Hf3Te (I-4, no. 82), (100) face, t_film = 11.1 Å; r2SCAN; N(E) within ~0.2 eV of EF: 0.802 states/eV per atom
Pd2SbY (P63/mmc, no. 194), (10-10) face, t_film = 11.7 Å; PBEsol; N(E) within ~0.2 eV of EF: 0.622 states/eV per atom
Ba2Bi2In2P (C2/m, no. 12), (010) face, t_film = 4.3 Å; r2SCAN; N(E) within ~0.2 eV of EF: 0.561 states/eV per atom
Ni6S2Si (I4mm, no. 107), (100) face, t_film = 3.5 Å; r2SCAN+rVV10; N(E) within ~0.2 eV of EF: 1.015 states/eV per atom
La2PdPt, (11-20)-oriented slab, around 8 Å thick, {110} surface in the parent cubic setting; rev-vdW-DF2; N(E) within ~0.2 eV of EF: 0.669 states/eV per atom
Ca3Co4Ga2 (C2/m, no. 12), (110) face, t_film = 7.6 Å; r2SCAN; N(E) within ~0.2 eV of EF: 0.539 states/eV per atom; spin polarisation in the vicinity of the Fermi level: -20.71 %; maximum site-projected spin moment: 1.870 Bohr magnetons
CoTi (Pnma, no. 62), (010) face, t_film = 6.1 Å; PBEsol; N(E) within ~0.2 eV of EF: 1.217 states/eV per atom
AuSn (Pnma, no. 62), (110) face, t_film = 9.9 Å; r2SCAN (remark: doubtful); N(E) within ~0.2 eV of EF: 0.385 states/eV per atom
AgHfPd2 (P4/mmm, no. 123), (110) face, t_film = 12.0 Å; r2SCAN+SOC; N(E) within ~0.2 eV of EF: 0.376 states/eV per atom
Al4NiPtRu2 (P4mm, no. 99); PBEsol; N(E) within ~0.2 eV of EF: 0.414 states/eV per atom; G_Hill: 96.71 GPa; E_Hill: 250.2 GPa; elastic stiffness c11: 286.4 GPa; elastic stiffness c12: 171.5 GPa; elastic stiffness c13: 138.0 GPa
Al3Cu2 (P-3m1, no. 164), (11-20) face, t_film = 4.1 Å; r2SCAN; N(E) within ~0.2 eV of EF: 0.308 states/eV per atom
C5OTi6 (C2/m, no. 12), (010) face, t_film = 13.6 Å; PBEsol; N(E) within ~0.2 eV of EF: 0.392 states/eV per atom